Simulation summary

r2SCAN on HSE06 geometries gives a substitutional chromium dopant in Si (charge 0, spin 1, about Td symmetry, nucleus: Cr with 4 Si at 2.44 to 2.45 Å, part of the defect and with the most spin) (remark: not checked against measurements; may be spin-contaminated) a ⁵³Cr quadrupolar coupling constant C_Q of 0.00 MHz.